| Compound | Space group | System | Functional | Remark | Result |
|---|---|---|---|---|---|
| ZnSiP1.5As0.5 | I-42d | configurationally random alloy | HSE | - | calculated band gap with SOC 1.84 eV; calculated band-gap bowing 0.36 eV |
| In6TeO12 | R-3 | Sb on Te's site, in the growth that favours it most | r2SCAN with HSE06 band edges | - | formation energy for EF in the middle of the band gap 1.31 eV |
| Cu3Al | I4/mmm | (112) surface, ending in Cu3Al over Cu3Al | r²SCAN | - | workfunction 4.88 eV |
| h-boron nitride | P63/mmc | P_i | r2SCAN+rVV10 with HSE06 band edges | - | unpaired electron count at charge +2 1; unpaired electron count at charge +1 2; unpaired electron count at charge 0 1; unpaired electron count at charge -1 0.00; unpaired electron count at charge -2 1 |
| corundum aluminum oxide | R-3c | Ni_i migration, net charge 0 | r²SCAN | - | E_mig for 3D diffusion 1.48 eV |
| orthorhombic perovskite strontium hafnate | Pnma | Li_Sr | DD-RSH-CAM | - | zero-phonon line (ZPL) for electron capture at q = 0 5.31 eV; lattice relaxation energy for electron capture by the 0 charge state 1.35 eV; average phonon energy for electron capture in charge state 0 52 meV; lower-bound estimate of the Huang–Rhys parameter S for electron trapping in charge state 0 26.2; classical CC-diagram barrier to nonradiative electron trapping by a defect of charge 0 2.89 eV; Eem (radiative e⁻ capture, initial charge 0) 3.96 eV |
| cubic Y2O3 | Ia-3 | N on O's site next to a vacancy of Y | PBE0 | - | charge-state transition level (+4/+2) referenced to the VBM 1.24 eV; charge-state transition level (+2/+1) referenced to the VBM 2.59 eV; charge-state transition level (+1/0) referenced to the VBM 2.82 eV; charge-state transition level (0/-3) referenced to the VBM 3.64 eV |
| zincblende zinc selenide | - | Cr_i migration, singly positive, unpaired electrons: 5 | RPA+ on r2SCAN's orbitals | this method missed its lab check | barrier to long-range migration in 3D 0.41 eV |
| scandium oxychloride | Pmmn | - | r2SCAN+rVV10 | - | cell volume per atom 18.4 Å^3/atom |
| Sc2TeSe2(001) surface | Immm | terminated by half a layer of Te, with Sc beneath, from the bulk band edges | HSE | - | EA 4.98 eV |
| Mg2InSbN4 | Pmn21 | Mg on In's site | HSE | - | charge-state transition level (0/-1) referenced to the VBM 0.41 eV; charge-state transition level (0/-1) under the CBM 1.84 eV |
| CoMoB | Pnma | isolated Al solute atom | r²SCAN | it replaces Mo | enthalpy of solution at saturation 1.35 eV; volume change ΔV -1.0 Å³ per solute atom |